Computed values

formula & symmetry & system & functional & remark & electron effective mass [m_0] \\
\hline
ZnN2O6 & Pa-3 & -4.5% biaxial strain in the (110) plane, other dimensions held & PBEsol & - & 6.26 \\
MnNi2TiO6 & R3 & - & PBEsol & - & 2.12 \\
KLiNb2O6 & R3 & - & PBEsol & - & 1.11 \\
B3NP2 & P3m1 & - & revTPSS & - & 0.41 \\
Ge2HfN4 & Pm & - & PBE & - & 0.30 \\
GaFe3O6 & R3 & - & PBE+U & doubtful & 3.48 \\
ZrSiO4 & P2 & - & PBE & - & 1.91 \\
KBiO2 & P4mm & - & LDA & - & 0.25 \\